Computed values

Crystal; System; Functional; Remark; Result
amorphous In-Zn oxide (In:Zn = 1:1); "O atom (bonded to 3 In and 1 Zn; 3.01 Å from the defect) at an O vacancy (charge 0; the missing O was bonded to 3 In and 1 Zn; nearest metals Zn at 1.9 Å, In at 2.1 Å, In at 2.2 Å, In at 2.7 Å and Zn at 3.3 Å)"; HSE06 on r2SCAN geometries; "such values missed their lab check; a learned potential made the glass; the structure isn't a minimum in HSE06; it may ionize in a larger cell"; ¹⁷O quadrupolar coupling constant C_Q 2.16 MHz
amorphous In-Ga-Zn oxide (In:Ga:Zn = 1:3:2); O atom (bonded to 2 Ga and 1 Zn at 1.83 to 2.02 Å) (the lower in coupling of 2 such), defect-free, quenched sample 5; HSE06 on r2SCAN geometries; "such values missed their lab check; a learned potential made the glass"; ¹⁷O quadrupolar coupling constant C_Q -4.91 MHz
amorphous InGaZnO_x (In/Ga/Zn molar ratio 1/3/6); "O atom (bonded to 2 In and 2 Zn; 3.20 Å from the defect) at interstitial H (charge -1; as a hydroxyl; nearest metals Zn at 2.4 Å, Ga at 2.4 Å, Zn at 2.6 Å, Ga at 2.9 Å and Zn at 3.2 Å)"; HSE06 on r2SCAN geometries; "such values missed their lab check; a learned potential made the glass; it may ionize in a larger cell; metals trap two of the electrons, and in HSE06 such forms are almost never as stable as charge +1"; ¹⁷O quadrupolar coupling constant C_Q 2.80 MHz
low-density a-InGaZnO4 model with ρ = 5.53 g·cm⁻³; O atom (bonded to 3 In and 1 Zn at 2.04 to 2.28 Å), quenched structure 4, no defects; LAK on r2SCAN geometries; "such values missed their lab check; a learned potential made the glass"; ¹⁷O quadrupolar coupling constant C_Q 3.34 MHz
indium zinc oxide (amorphous, 1 In per 5 Zn); "O atom (bonded to 2 In and 2 Zn; 3.28 Å from the defect) at interstitial H (charge -1; as H on metal; nearest metals Zn at 1.6 Å, Zn at 1.7 Å, Zn at 2.7 Å, Zn at 2.8 Å and In at 2.8 Å)"; HSE06 on r2SCAN geometries; "such values missed their lab check; a learned potential made the glass; usually not the lowest form at this charge"; ¹⁷O quadrupolar coupling constant C_Q 1.89 MHz
amorphous In-Ga-Zn oxide (In:Ga:Zn = 3:2:1); "O atom (bonded to 2 In and 1 Ga; 2.98 Å from the defect) at interstitial H (charge -1; as a hydroxyl; nearest metals Ga at 2.4 Å, In at 2.8 Å, In at 2.9 Å, In at 3.1 Å and Ga at 3.1 Å)"; LAK on r2SCAN geometries; "such values missed their lab check; a learned potential made the glass; metals trap two of the electrons, and in HSE06 such forms are almost never as stable as charge +1; includes a lasting rearrangement of the glass"; ¹⁷O quadrupolar coupling constant C_Q 5.69 MHz
amorphous InGaZnO_x (In/Ga/Zn molar ratio 2/1/2); O atom (bonded to 2 In and 1 Zn at 1.96 to 2.11 Å), quenched structure 4, no defects; HSE06 on r2SCAN geometries; "such values missed their lab check; a learned potential made the glass; the sign means little, as η is near 1"; ¹⁷O quadrupolar coupling constant C_Q -4.57 MHz
indium gallium oxide (amorphous, 1 In per 1 Ga); "O atom (bonded to 2 In and 2 Ga; 2.74 Å from the defect) at interstitial H (charge -1; as H on metal; nearest metals In at 1.9 Å, In at 2.3 Å, In at 2.7 Å, In at 3.2 Å and Ga at 3.4 Å)"; r²SCAN; "such values missed their lab check; a learned potential made the glass; usually not the lowest form at this charge"; "¹⁷O quadrupolar coupling constant C_Q -2.31 MHz; electric-field-gradient (EFG) asymmetry η 0.42"
amorphous InGaZnO_x (In/Ga/Zn molar ratio 4/1/1); "O atom (bonded to 3 In and 1 Zn; 3.46 Å from the defect) at an O vacancy holding one H (charge -1; as H on metal; the missing O was bonded to 2 In, 1 Ga and 1 Zn; nearest metals Zn at 1.8 Å, In at 1.8 Å, Zn at 2.5 Å, In at 2.7 Å and In at 3.5 Å)"; LAK on r2SCAN geometries; "such values missed their lab check; a learned potential made the glass; it may ionize in a larger cell; metals trap two of the electrons, and in HSE06 such forms are almost never as stable as charge +1"; ¹⁷O quadrupolar coupling constant C_Q 2.38 MHz
amorphous Ga-Zn oxide (Ga:Zn = 5:1); "O atom (bonded to 3 Ga; 3.07 Å from the defect) at an O vacancy (charge 0; the missing O was bonded to 2 Ga and 2 Zn; nearest metals Zn at 1.6 Å, Ga at 1.6 Å, Zn at 2.2 Å, Ga at 2.3 Å and Ga at 3.2 Å)"; LAK on r2SCAN geometries; "such values missed their lab check; a learned potential made the glass"; ¹⁷O quadrupolar coupling constant C_Q 5.50 MHz
amorphous In2O3; "O atom (bonded to 4 In; 2.75 Å from the defect) at interstitial H (charge +1; as a hydroxyl; nearest metals In at 2.5 Å, In at 2.5 Å, In at 2.7 Å, In at 2.8 Å and In at 2.9 Å)"; LAK on r2SCAN geometries; "such values missed their lab check; a learned potential made the glass"; ¹⁷O quadrupolar coupling constant C_Q -1.96 MHz
amorphous In-Ga-Zn oxide (In:Ga:Zn = 5:1:3); O atom (bonded to 3 In and 1 Zn at 1.95 to 2.33 Å), defect-free, quenched sample 1; r²SCAN; "such values missed their lab check; a learned potential made the glass"; "¹⁷O quadrupolar coupling constant C_Q -2.67 MHz; electric-field-gradient (EFG) asymmetry η 0.47"